Simulation summary

α-cristobalite SiO2(101) with 4.9 single silanols per nm², band of the wag of CH2 bonded to two C (mixed with the C-C stretch of CH bonded to two C and Ru; bend of CH bonded to two C and Ru; one mode per cell) at the reacting site before the step O-Ru(EtCp)* + N2H4 → O-Ru(NHNH2)* + EtCpH (earlier: Ru(EtCp)(dmpd) binds at O-H and loses dmpd as Hdmpd; dmpd = 2,4-dimethylpentadienyl), 1.6 nm² cell | GGA-PBEsol (remark: not checked against measurements; another conformer than in r2SCAN+rVV10) | infrared intensity (per cell, field normal to the surface): 1.6 km/mol